## rutile VO2, +1.6% biaxial strain in the (100) plane
r2SCAN results
theoretical band gap Eg: 0.00 eV
experiment: unstrained VO2 (phase not stated): band gap 0.6 eV (insulating phase)